At the r2SCAN meta-GGA level, a Ga atom (bonded to 5 O; to 4 O without the defect; 2.27 Å from the defect) at interstitial H (charge -1; as a hydroxyl; nearest metals Ga at 2.3 Å, Zn at 2.4 Å, Ga at 2.6 Å, Ga at 3.1 Å and Zn at 3.2 Å) in non-crystalline Ga-Zn oxide of metal composition Ga:Zn = 5:1 (remark: not checked against measurements; a learned potential made the glass; metals trap two of the electrons; without the cell's charged background, about 0.2 eV higher per unit of positive charge; with the core hole its sign may differ) shows an initial-state ΔBE(Ga 1s) vs. the Ga mean in the defect-free film of 0.32 eV and an initial-state Ga 1s core-level binding energy shift relative to the same atom in the defect-free structure of 0.11 eV.
At the PBEsol on rescaled r2SCAN geometries level, cleavage on the (10-11) plane of MoP [P-6m2] (WC-type structure, cut between atomic planes 1.75 Å apart, with Mo outermost on one side and P on the other) (remark: not checked against measurements; may be of another magnetic state) shows a relaxed W_sep (1×1 cell, total for the two surfaces) of 4.58 J m-2, a rigid decohesion energy (sum over both surfaces, no relaxation) of 5.01 J m-2 and an ideal cleavage strength (rigid separation, estimated at the opening where the r2SCAN stress peaks) of 39.3 GPa.
According to PBEsol on HSE06 geometries, the Zn–Hf complex (Zn_Al–Hf_Al) in α-alumina [R-3c] (charge -1, spin 1/2, about C1 symmetry, nucleus: O with 3 Al at 1.81 to 1.94 Å and 1 Hf at 2.08 Å, 2.08 Å from the atom with the most spin) has an isotropic part of the ¹⁷O hyperfine tensor of 2.93 MHz, an anisotropic ¹⁷O hyperfine coupling constant b (A∥ = a + 2b) of -5.48 MHz, an oxygen-17 quadrupole coupling constant (QCC) of 2.07 MHz and a spin-up minus spin-down electron count in the atom's Voronoi cell of 0.067 electrons.
According to RPBE//r2SCAN+rVV10, the reaction MgCl2(CH3CN)2* + 2 H* (on O) → Mg vacancy holding 2 H + MgCl2(CH3CN)2(g) at a top Mg atom (originally bonded to 5 O) on unpassivated MgO(100) surface (lateral cell area of 1.41 nm²) (remark: not checked against measurements; a state may be metastable) has an E_des of the etch product of 0.53 eV.
According to r2SCAN meta-GGA, cubic barium fluoride [Fm-3m] (cubic fluorite, shear plane (111), shear direction [11-2], all other σij = 0) (remark: on a k-mesh that may miss the band edges; past the peak, where the crystal may have given way; past the first instability in r2SCAN) has a calculated E_gap (shear strain = 35.9%) of 5.92 eV.
At the ωB97M-V//r2SCAN+rVV10 level, the etch step (*N)2(*NH)Si(NH2) + HF(g) + H2O(g) → (*N)2SiF(NH2)···*NH2 + H2O(g) (HF adding across the Si-N back bond (to *NH), with H2O as the proton's relay) on β-Si3N4(0001) surface with 6.0 NH2 and 6.0 NH groups per nm² (lateral cell area of 1.50 nm²) (remark: not checked against measurements) shows a co-adsorption energy of both molecules before reaction (negative if bound) of -1.31 eV, a reaction energy at infinite separation of both reactants and products of 0.69 eV, an energy of the separated products relative to the separated reactants, at the most favourable site found of 0.33 eV and a reaction energy from the separated reactants to the adsorbed products, before desorption of 0.03 eV.
At the r2SCAN+rVV10 with HSE06 band edges level, a Pb-on-Ge substitution (Pb_Ge) in triclinic ordered GeSe0.25S0.75 [P-1] (chemically ordered alloy, 2i position with 3 sulfur neighbours averaging 2.44 Å away, growth most favourable to incorporation there, lead and germanium chemical potentials of -0.92 and 0 eV with respect to their elemental values) (remark: not checked against measurements) shows an E_f(q = 0, EF = E_VBM) of 0.19 eV and a formation energy for EF in the middle of the band gap of 0.19 eV.
At the r2SCAN+rVV10 level, a (001) superlattice of rock-salt MgO and ZnO (1 and 1 cation planes in turn, stress-free, space group P4/mmm, pseudocubic axes a ≤ b) (remark: not checked against measurements) shows a lattice parameter a of 4.229 angstrom, a lattice parameter b of 4.229 angstrom, a c-axis lattice constant of 4.222 angstrom and a unit-cell volume per formula unit (V/Z) of 18.88 Å3.
According to LAK on r2SCAN geometries, an In atom (bonded to 5 O; to 6 O without the defect; 2.51 Å from the defect) at an O vacancy (charge +2; the missing O was bonded to 2 In and 2 Ga; nearest metals Ga at 2.0 Å, Ga at 2.1 Å, In at 2.4 Å, In at 2.5 Å and Ga at 3.2 Å) in non-crystalline In-Ga oxide of metal composition In:Ga = 1:1 (remark: such values missed their lab check, which had only other elements; a learned potential made the glass) has a ¹¹⁵In nuclear quadrupole coupling constant (C_Q) of 150 MHz.
According to ωB97M-V//ωB97X-D3(BJ), the gas-phase dissociative ionization e⁻ + SeH(NiPr2) → SeH⁺ + NiPr2 + 2 e⁻ (remark: not checked against measurements) has a 0 K thermochemical threshold energy of 11.67 eV.
According to r2SCAN-D4//ωB97X-D3(BJ), the gas-phase formation of WH2Cl3 and HCl from WHCl4 and H2 by protonolysis (remark: the same calculation in ωB97M-V missed its lab check on transition metals' reaction enthalpies; a structure keeps a stray imaginary mode; strong spin-orbit coupling is left out) has an enthalpy of reaction at 298 K of 78.1 kJ/mol.
According to transition-state theory on r2SCAN+rVV10, the reaction (O)2Si(OEt)2* + H2O → (O)2Si(OH)(OEt)* + EtOH (co-reactant's ligand exchange; following O-H* + Si(OEt)4 → O-Si(OEt)3* + EtOH and then O-H* + O-Si(OEt)3* → (O)2Si(OEt)2* + EtOH; the grafted Si is bonded to two O of the surface) on OH-terminated amorphous SiO2 (4.1 OH nm⁻²) (periodic cell with a 1.45 nm² cross section) (remark: this method missed its lab check on barriers; one patch of a glass that a learned potential made) has a log10 surface reaction rate constant (s⁻¹, from the adsorbed state, 300 °C) of 1.4 and a log10 surface reaction rate constant (s⁻¹, from the adsorbed state, 400 °C) of 2.6.
At the ωB97M-V/C-PCM//B3LYP-D4 level, Al-Sb bond breaking by HBr(aq) in AlSb modeled as an AlCl2(H2O)-SbH2 cluster (explicit solvation by 3 extra waters, 1 molar etchant in preassociated form, direct channel, not via an adduct) (remark: this method missed its lab check; includes the metal's uptake of water; the metal may hold too few waters) shows a Gibbs free energy of the reactant complex relative to the separated reactants at 25 °C of 13.1 kJ/mol, a Gibbs energy at 25 °C of the hydrogen-transfer transition state TS1 with respect to the infinitely separated reactants of 53.4 kJ/mol, a relative Gibbs free energy of the intermediate at 25 °C (bond not yet cleaved, nothing new on the metal centre apart from water, separated reactants = 0) of -72.9 kJ/mol, a second-transition-state Gibbs free energy relative to the reactant asymptote, Al-Br forms and Al-Sb breaks, 25 °C of -17.9 kJ/mol and a ΔG(separated reactants → product complex) at 25 °C of -72.9 kJ/mol.
According to r2SCAN meta-GGA, diffusion of the Si vacancy along the coincidence interface of C54 TiSi2(001) with Ta-terminated WC-type TaN(0001) (7:19 surface cell match, 4.2° rotation, TaN strained by -1.2% and -1.8%, a < b < c setting) (remark: this method missed its lab check; an idealized interface; the host has moments that may be an artifact) has a defect segregation energy, E_seg, from the TiSi2 bulk to the boundary (negative for attraction) of -1.56 eV.
At the r2SCAN meta-GGA level, V_O–H complex near the a-ZrO2/a-Al2O3 interface (5.4 Å into the a-ZrO2 from interface 1) (remark: one site in one model; the passivant doesn't stay bonded at the defect; includes a wider rearrangement of the stack; the same calculation in HSE06 missed its lab check) shows a thermodynamic transition level ε(+3/+1) relative to the valence band maximum of amorphous ZrO2 of 2.28 eV.
At the HSE06 hybrid DFT level, a Ce-on-In substitution (Ce_In) in rhombohedral indium gallium zinc oxide [R3m] (ordered model, q = +1) (remark: its small supercell probably lowers the symmetry) shows a shortest Ce–O distance around Ce (×3) of 2.24 angstrom, a force constant k of the Ce–O stretch (3 nearest O atoms) of 5.1 eV/Å², a cerium–oxygen separation for the 4th to 6th closest neighbouring oxygen atoms of 2.25 angstrom and a bond-stretching force constant k between Ce and its 4th through 6th closest O atoms of 4.7 eV/Å².
According to r2SCAN meta-GGA, interstitial Te in zinc-blende CdTe [F-43m] (net spin 0 μB at charge +2 and 1 μB at charge +1) (remark: the same atoms are lower as another defect; one charge would lose its carrier to a band; such values missed their lab check) has a relaxation energy in charge state +1, from the equilibrium geometry of charge state +2 of 0.79 eV.
According to LAK on r2SCAN geometries, a Ga atom (bonded to 4 O; 3.81 Å from the defect) at interstitial H (charge -1; as a hydroxyl; nearest metals Ga at 2.4 Å, Ga at 2.4 Å, Ga at 2.6 Å, Ga at 2.9 Å and Ga at 3.0 Å) in non-crystalline Ga-Zn oxide of metal composition Ga:Zn = 2:1 (remark: such values missed their lab check; a learned potential made the glass; metals trap two of the electrons; includes a lasting rearrangement of the glass) has a ⁷¹Ga quadrupolar coupling constant C_Q of 19.6 MHz.
According to B3LYP-D4/C-PCM, the third transition state in the aqueous cleavage of the Si-O bond of Si(OSiH3)(OH)2-OSiH3 (a cluster model of SiO2) by water (6 further explicit waters, in pure water, associative path; at this point: Si-O breaks) has a Si(central)–O(leaving) bond length of 2.212 angstrom and an absolute value of the imaginary frequency of 122 cm^-1.
At the PBEsol on HSE06 geometries level, the Mg–In complex (Mg_Ga–In_Ga) in β-gallium oxide (charge +1, spin 1, on the Ga site with 6 O at a mean 2.00 Å and the Ga site with 6 O at a mean 2.00 Å, about C1 symmetry, nucleus: Ga with 4 O at 1.81 to 1.92 Å, 1.92 Å from the atom with the most spin) (remark: the isotropic part lacks core polarization) shows a ⁶⁹Ga isotropic hyperfine coupling of -31.9 MHz and a b(⁶⁹Ga) (axial hf term, A∥ = a + 2b) of 0.97 MHz.
According to HSE06 ΔSCF on r2SCAN geometries, an O atom (neighbours Ga at 1.86 Å (which has 4 O), Zn at 2.01 Å (3 O), Zn at 2.05 Å (4 O), Zn at 2.15 Å (4 O); 2.57 Å from the defect) at an O vacancy with one H 3.9 Å away (charge -1; as H on metal; the missing O was bonded to 1 Ga and 3 Zn; the metals nearest to the vacant site are Zn at 1.5 Å, Zn at 1.6 Å, Zn at 1.8 Å, Zn at 2.0 Å and Zn at 3.3 Å) in non-crystalline Ga-Zn oxide of metal composition Ga:Zn = 1:2 (remark: not checked against measurements; a learned potential made the glass; metals trap two of the electrons, and in HSE06 such forms are almost never as stable as charge +1; without the cell's charged background, about 0.2 eV higher per unit of positive charge) has an O 1s chemical shift in binding energy, referenced to the average of all O sites in the defect-free film of 0.14 eV.
According to r2SCAN meta-GGA, the Br interstitial (Br_i) in cubic tantalum carbide [Fm-3m] (lowest-energy site, kick-out configuration: Br on C site with the C atom ejected, Br coordinated by 6 C and 6 Ta, host C off lattice sites) (remark: rough, from a coarse k-mesh) has a relaxation volume of 26.0 Å3.
According to r2SCAN meta-GGA, a Ga vacancy near the interface of pseudomorphic Al0.5Ga0.5N on GaN(0001) (1.6 Å into the Al0.5Ga0.5N from interface 1, the Ga face, (0001), of GaN against Al0.5Ga0.5N, at a site bonded to 4 N) (remark: one site in one model; the same calculation in HSE06 missed its lab check) has a U_eff (q = -1) of 0.41 eV and a U_eff (q = -2) of 0.38 eV.
According to rev-vdW-DF2, an adsorbed H atom on the Si-terminated NiSi2(111) surface precovered with 9.5 Cl atoms/nm² (simulation cell of 1.15 nm² in the surface plane) (remark: this method missed its lab check on clean surfaces; the surface itself rearranges) has a formation energy with H2(g) as the reference state of -0.09 eV and a shift in adsorption energy vs. the clean surface (positive if weaker) of 0.20 eV.
According to ωB97M-V/SMD//B3LYP-D4 with 12 explicit outer waters, the reaction [TiO(H2O)5]²⁺ + C6H6O3 ⇌ [Ti(C6H5O3)(OH)(H2O)3]²⁺ + 2 H2O in aqueous solution (ligand, in any protonation state: maltolate) (remark: not checked against measurements, and ωB97M-V/SMD's mean absolute error on binding constants is 2.5 log units) has a log10 equilibrium constant (25 °C) of 5.8 and a standard Gibbs energy of reaction (ΔrG°) at 25 °C of -33.3 kJ/mol.
At the rev-vdW-DF2//r2SCAN+rVV10 level, the reaction HF(g) → F(surface) + 1/2 H2(g) on 4H-SiC(11-20) with 7.5 F per nm² adsorbed onto the initially bare surface (lateral cell area of 1.07 nm²) (remark: r2SCAN+rVV10 missed its lab check on metals) shows an average reaction energy from zero to this coverage of -1.61 eV.
According to r2SCAN+rVV10, cerium-doped, cation-deficient ZnO, hexagonal BN-like polymorph with planarity enforced, 4.17% dopant and 4.17% compensating vacancies on cation sites (stress-free, Zn44Ce2O48 SQS supercell, one configuration) has an average Bader charge of Zn of 1.31 e, an average Bader charge of Ce of 2.30 e and an average Bader charge of O of -1.30 e.
At the r2SCAN+rVV10 level, the reaction 1/2 O2(g) → O(surface) on O/Si0.5Ge0.5(100)-p(2×2) (buckled dimers) at 3.3 O nm⁻², from the clean surface (lateral cell area of 1.23 nm²) (remark: this method missed its lab check on metals; a rebuilt layer, which a real surface needn't reach; one random arrangement of the alloy) shows an average reaction energy from zero to this coverage of -4.00 eV and a mean differential reaction energy over the coverage step from 1.6 per nm² to this coverage of -4.10 eV.
According to r2SCAN ΔSCF on HSE06 geometries, an O atom (bonded to 1 Si at 1.63 Å, 1 Hf at 2.07 Å and 1 Zr at 2.29 Å; 2.3 Å from the defect's centre; 0.3 Å into the amorphous SiO2 from the SiO2/Hf0.5Zr0.5O2 interface nearest the channel's lower face) at an O vacancy (charge 0; 0.1 Å into the amorphous SiO2 from the SiO2/Hf0.5Zr0.5O2 interface nearest the channel's lower face) in a stack of Hf0.5Zr0.5O2/SiO2 on Si(001) (remark: atoms' shifts narrowly missed their lab check; one small model of the interface) has an O 1s core-level shift relative to the mean binding energy inside the defect-free amorphous SiO2 on the channel's upper face of -0.36 eV.
According to HSE06-D3(BJ) on r2SCAN+rVV10 geometries, HfSSe(Se-Hf-S)/HfSe2 on sliding AbC AbC → AbC BcA, HfSSe on top and its atoms listed from the bottom (sites labeled bottom to top, uppercase for anions and lowercase for cations, strained to the same lattice parameter) (remark: not checked against measurements) has a change in electrostatic potential difference across the slab (vacuum above minus vacuum below) of -0.8 mV and a 2D ferroelectric polarization (half the magnitude of the out-of-plane dipole change per area on switching) of 0.004 pC/m.
According to G0W0@ωB97X-D3(BJ)//ωB97X-D3(BJ), gaseous NbOF3 (name: trifluorooxoniobium) (remark: not checked against measurements) has a binding energy of occupied level 1, counted from the highest, with levels of like energy grouped of 13.4 eV, a binding energy of occupied level 2, counted from the highest, with levels of like energy grouped of 13.6 eV, a binding energy of occupied level 3, counted from the highest, with levels of like energy grouped of 15.7 eV, a binding energy of occupied level 4, counted from the highest, with levels of like energy grouped of 16.2 eV, a binding energy of occupied level 5, counted from the highest, with levels of like energy grouped of 16.8 eV and a binding energy of occupied level 6, counted from the highest, with levels of like energy grouped of 17.2 eV.
According to r2SCAN meta-GGA, a Ga atom (bonded to 4 O at 1.83 to 1.91 Å) in amorphous oxide with a metal composition of In:Ga:Zn = 1:3:2 (defect-free quenched configuration #6) (remark: such values missed their lab check; a learned potential made the glass) has a ⁷¹Ga quadrupolar coupling constant C_Q of 20.4 MHz and an electric field gradient asymmetry parameter of 0.24.